formula  symmetry  theory  remark  compression modulus [GPa]
Y<sub>4</sub>ZnAl<sub>3</sub>  P4/mmm  GGA-PBEsol  -  68
Ca2CdIBr5  Cm  HSE06+D3(BJ)  -  19
Mn2InGa2  Cmmm  PET-OMat-S (machine-learned potential)  not the ground state  60
K<sub>4</sub>Na<sub>2</sub>PBi  P-6m2  PET-OMat-S (machine-learned potential)  -  14